DFT results

At the r2SCAN+U level, FeTi3Nb2O12 [Cmmm] shows a largest atomic moment of 3.42 μB, a magnetisation of 0.00 T and a lead of parallel spins over the best other order of -8 meV per magnetic atom.
At the r2SCAN, from the optical spectrum level, AuZn2 [Pnma] (wavelength: 633, thickness: 10) shows a plasma energy of the free electrons of 7.78 eV.
At the r2SCAN level, LiNdTe5Se [Pmmn] shows a spin polarisation of the current, negative for the minority spin of 0.00 %, a lowest plasma frequency of any direction of 0.09 eV, a highest plasma frequency of any direction of 8.91 eV, a resistivity times mean free path of 14.8 10⁻¹⁶ Ω m², a resistivity times mean free path, along the best axis of 9.5 10⁻¹⁶ Ω m² and a root-mean-square Fermi velocity of 14.28 10⁵ m/s.
According to HSE06, orthorhombic InS (carriers: holes, level: amset-hse06, length: 16, thickness: 5, oxide: 1, gates: 2, supply: 0.7, off: -8) has a subthreshold swing of the p-type transistor of 69 mV per decade, a drain-induced barrier lowering of the p-type transistor of 49 mV/V, a mobility of holes along the channel of 94.2 cm²/(V s) and a rate at which polar phonons scatter the channel's holes of 57.3 per ps.